{"compound": "amorphous InGaZnO4 of low density (4.75 g/cm³)", "system": "Ga atom (neighbours O at 1.83, 1.86 and 1.89 Å; H at 1.54 Å; nearest metal Ga at 3.06 Å; 1.54 Å from the defect) at interstitial H (charge -1; as H on metal; nearest metals Ga at 1.5 Å and In at 3.3 Å)", "method": "r²SCAN", "remark": "not checked against measurements; a learned potential made the glass; usually not the lowest form at this charge; without the cell's charged background, about 0.2 eV higher per unit of positive charge; with the core hole its sign may differ", "Ga 1s binding energy shift in the initial-state approximation, relative to the Ga mean in the pristine film [eV]": -0.21, "initial-state gallium 1s core-electron binding energy minus that of the same atom without the defect [eV]": -0.45}
{"compound": "amorphous oxide of In and Ga in the atomic ratio 1:1", "system": "Ga atom (bonded to 4 O; 3.32 Å from the defect) at an O vacancy holding two H (charge 0; as two H on metals; the missing O was bonded to 1 In and 2 Ga; nearest metals Ga at 1.9 Å, Ga at 2.0 Å, In at 2.2 Å, In at 3.5 Å and Ga at 3.7 Å)", "method": "r²SCAN", "remark": "not checked against measurements; a learned potential made the glass; with the core hole its sign may differ", "Ga 1s binding energy shift in the initial-state approximation, relative to the Ga mean in the pristine film [eV]": 0.18, "initial-state gallium 1s core-electron binding energy minus that of the same atom without the defect [eV]": 0.01}
{"compound": "amorphous Ga-Zn oxide (Ga:Zn = 1:1)", "system": "Ga atom (bonded to 4 O; 3.92 Å from the defect) at an O vacancy holding one H (charge -1; as H on metal; the missing O was bonded to 2 Ga and 2 Zn; nearest metals Zn at 1.9 Å, Ga at 2.1 Å, Ga at 2.1 Å, Zn at 2.2 Å and Zn at 3.2 Å)", "method": "r²SCAN", "remark": "not checked against measurements; a learned potential made the glass; metals trap two of the electrons, and in HSE06 such forms are almost never as stable as charge +1; without the cell's charged background, about 0.2 eV higher per unit of positive charge; with the core hole its sign may differ", "Ga 1s binding energy shift in the initial-state approximation, relative to the Ga mean in the pristine film [eV]": -0.37, "initial-state gallium 1s core-electron binding energy minus that of the same atom without the defect [eV]": -0.05}
{"compound": "amorphous Ga2O3", "system": "Ga atom (bonded to 4 O; 3.88 Å from the defect) at interstitial H (charge -1; as a hydroxyl; nearest metals Ga at 2.2 Å, Ga at 2.7 Å, Ga at 3.0 Å, Ga at 3.2 Å and Ga at 3.3 Å)", "method": "r²SCAN", "remark": "not checked against measurements; a learned potential made the glass; metals trap two of the electrons, and in HSE06 such forms are almost never as stable as charge +1; includes a lasting rearrangement of the glass; without the cell's charged background, about 0.2 eV higher per unit of positive charge; with the core hole its sign may differ", "Ga 1s binding energy shift in the initial-state approximation, relative to the Ga mean in the pristine film [eV]": -0.18, "initial-state gallium 1s core-electron binding energy minus that of the same atom without the defect [eV]": 0.13}
{"compound": "amorphous oxide with a metal composition of In:Ga:Zn = 1:3:2", "system": "Ga atom (bonded to 4 O; 3.73 Å from the defect) at interstitial H (charge +1; as a hydroxyl; nearest metals Zn at 2.4 Å, In at 2.4 Å, Zn at 2.5 Å, Zn at 2.7 Å and Zn at 2.7 Å)", "method": "r²SCAN", "remark": "not checked against measurements; a learned potential made the glass; without the cell's charged background, about 0.2 eV higher per unit of positive charge; with the core hole its sign may differ", "Ga 1s binding energy shift in the initial-state approximation, relative to the Ga mean in the pristine film [eV]": 0.45, "initial-state gallium 1s core-electron binding energy minus that of the same atom without the defect [eV]": 0.24}
{"compound": "amorphous oxide of Ga and Zn in the atomic ratio 1:5", "system": "Ga atom (bonded to 4 O; 2.28 Å from the defect) at interstitial H (charge -1; as a hydroxyl; nearest metals Zn at 2.2 Å, Ga at 2.3 Å, Zn at 2.5 Å, Zn at 2.6 Å and Zn at 2.7 Å)", "method": "r²SCAN", "remark": "not checked against measurements; a learned potential made the glass; metals trap two of the electrons, and in HSE06 such forms are almost never as stable as charge +1; includes a lasting rearrangement of the glass; without the cell's charged background, about 0.2 eV higher per unit of positive charge; with the core hole its sign may differ", "Ga 1s binding energy shift in the initial-state approximation, relative to the Ga mean in the pristine film [eV]": 0.22, "initial-state gallium 1s core-electron binding energy minus that of the same atom without the defect [eV]": -0.10}
{"compound": "amorphous In-Ga-Zn oxide (In:Ga:Zn = 1:1:2)", "system": "Ga atom (bonded to 4 O; 2.45 Å from the defect) at interstitial H (charge -1; as a hydroxyl; nearest metals Ga at 2.5 Å, Zn at 2.8 Å, In at 2.9 Å, Ga at 3.0 Å and Zn at 3.3 Å)", "method": "r²SCAN", "remark": "not checked against measurements; a learned potential made the glass; metals trap two of the electrons, and in HSE06 such forms are almost never as stable as charge +1; includes a lasting rearrangement of the glass; without the cell's charged background, about 0.2 eV higher per unit of positive charge; with the core hole its sign may differ", "Ga 1s binding energy shift in the initial-state approximation, relative to the Ga mean in the pristine film [eV]": 0.06, "initial-state gallium 1s core-electron binding energy minus that of the same atom without the defect [eV]": 0.24}
{"compound": "amorphous oxide of Ga and Zn in the atomic ratio 2:1", "system": "Ga atom (bonded to 4 O; 3.96 Å from the defect) at interstitial H (charge +1; as a hydroxyl; nearest metals Ga at 2.4 Å, Zn at 2.5 Å, Ga at 2.7 Å, Ga at 2.8 Å and Zn at 2.8 Å)", "method": "r²SCAN", "remark": "not checked against measurements; a learned potential made the glass; without the cell's charged background, about 0.2 eV higher per unit of positive charge; with the core hole its sign may differ", "Ga 1s binding energy shift in the initial-state approximation, relative to the Ga mean in the pristine film [eV]": 0.28, "initial-state gallium 1s core-electron binding energy minus that of the same atom without the defect [eV]": 0.13}
{"compound": "amorphous In-Ga-Zn oxide (In:Ga:Zn = 1:2:1)", "system": "Ga atom (bonded to 5 O; 3.16 Å from the defect) at interstitial H (charge -1; as H on metal; nearest metals Ga at 1.7 Å, Zn at 1.7 Å, Ga at 2.5 Å, Zn at 2.7 Å and Ga at 3.0 Å)", "method": "r²SCAN", "remark": "not checked against measurements; a learned potential made the glass; usually not the lowest form at this charge; includes a lasting rearrangement of the glass; without the cell's charged background, about 0.2 eV higher per unit of positive charge; with the core hole its sign may differ", "Ga 1s binding energy shift in the initial-state approximation, relative to the Ga mean in the pristine film [eV]": 0.01, "initial-state gallium 1s core-electron binding energy minus that of the same atom without the defect [eV]": 0.21}
{"compound": "amorphous oxide with a metal composition of In:Ga:Zn = 1:4:1", "system": "Ga atom (bonded to 5 O; to 4 O without the defect; 3.70 Å from the defect) at an O vacancy (charge +2; the missing O was bonded to 1 In and 2 Ga; nearest metals Ga at 1.7 Å, Ga at 2.1 Å, In at 2.8 Å, Zn at 3.0 Å and Ga at 3.4 Å)", "method": "r²SCAN", "remark": "not checked against measurements; a learned potential made the glass; without the cell's charged background, about 0.2 eV higher per unit of positive charge; with the core hole its sign may differ", "Ga 1s binding energy shift in the initial-state approximation, relative to the Ga mean in the pristine film [eV]": 0.72, "initial-state gallium 1s core-electron binding energy minus that of the same atom without the defect [eV]": 0.01}
{"compound": "amorphous In-Ga-Zn oxide (In:Ga:Zn = 2:1:1)", "system": "Ga atom (bonded to 4 O; 3.82 Å from the defect) at an O vacancy holding two H (charge +2; as one H on metal and a hydroxyl; the missing O was bonded to 2 In and 2 Zn; nearest metals Zn at 1.9 Å, In at 2.2 Å, In at 2.2 Å, Zn at 2.6 Å and Zn at 3.5 Å)", "method": "r²SCAN", "remark": "not checked against measurements; a learned potential made the glass; without the cell's charged background, about 0.2 eV higher per unit of positive charge; with the core hole its sign may differ", "Ga 1s binding energy shift in the initial-state approximation, relative to the Ga mean in the pristine film [eV]": 0.05, "initial-state gallium 1s core-electron binding energy minus that of the same atom without the defect [eV]": 0.12}
{"compound": "amorphous oxide of In and Ga in the atomic ratio 1:2", "system": "Ga atom (bonded to 6 O; 3.60 Å from the defect) at interstitial H (charge +1; as a hydroxyl; nearest metals Ga at 2.4 Å, In at 2.5 Å, Ga at 2.6 Å, In at 2.7 Å and Ga at 2.8 Å)", "method": "r²SCAN", "remark": "not checked against measurements; a learned potential made the glass; without the cell's charged background, about 0.2 eV higher per unit of positive charge; with the core hole its sign may differ", "Ga 1s binding energy shift in the initial-state approximation, relative to the Ga mean in the pristine film [eV]": -0.38, "initial-state gallium 1s core-electron binding energy minus that of the same atom without the defect [eV]": 0.02}
{"compound": "amorphous oxide with a metal composition of In:Ga:Zn = 3:1:1", "system": "Ga atom (bonded to 4 O; 3.43 Å from the defect) at an O vacancy (charge 0; the missing O was bonded to 2 In and 1 Zn; nearest metals In at 2.0 Å, Zn at 2.1 Å, In at 2.6 Å, In at 2.7 Å and Ga at 3.4 Å)", "method": "r²SCAN", "remark": "not checked against measurements; a learned potential made the glass; it may ionize in a larger cell; with the core hole its sign may differ", "Ga 1s binding energy shift in the initial-state approximation, relative to the Ga mean in the pristine film [eV]": 0.12, "initial-state gallium 1s core-electron binding energy minus that of the same atom without the defect [eV]": 0.02}
{"compound": "amorphous oxide with a metal composition of In:Ga:Zn = 4:2:3", "system": "Ga atom (neighbours O at 1.81, 1.83, 1.84 and 1.90 Å; nearest metal Zn at 3.05 Å), quenched structure 1, no defects", "method": "r²SCAN", "remark": "not checked against measurements; a learned potential made the glass", "Ga 1s binding energy shift in the initial-state approximation, relative to the Ga mean in the pristine film [eV]": -0.34}
{"compound": "amorphous oxide of Ga and Zn in the atomic ratio 5:1", "system": "Ga atom (bonded to 4 O; 3.81 Å from the defect) at interstitial H (charge -1; as a hydroxyl; nearest metals Zn at 2.4 Å, Ga at 2.4 Å, Ga at 2.9 Å, Ga at 3.1 Å and Ga at 3.6 Å)", "method": "r²SCAN", "remark": "not checked against measurements; a learned potential made the glass; metals trap two of the electrons, and in HSE06 such forms are almost never as stable as charge +1; includes a lasting rearrangement of the glass; without the cell's charged background, about 0.2 eV higher per unit of positive charge; with the core hole its sign may differ", "Ga 1s binding energy shift in the initial-state approximation, relative to the Ga mean in the pristine film [eV]": -0.46, "initial-state gallium 1s core-electron binding energy minus that of the same atom without the defect [eV]": -0.44}